{"formula": "6-layer WSe2 with stacking order AbA-CaC-AbA-BcB-AbA-BcB", "case": "sites lettered from the bottom, anions in capitals", "xc": "DFT-LDA", "remark": "not checked against measurements", "mean electrostatic potential at layer 2's atoms minus layer 1's (from the bottom) [mV]": 76.5, "mean electrostatic potential at layer 3's atoms minus layer 2's (from the bottom) [mV]": -64.0, "mean electrostatic potential at layer 4's atoms minus layer 3's (from the bottom) [mV]": -62.7, "mean electrostatic potential at layer 5's atoms minus layer 4's (from the bottom) [mV]": 61.1, "mean electrostatic potential at layer 6's atoms minus layer 5's (from the bottom) [mV]": -76.4}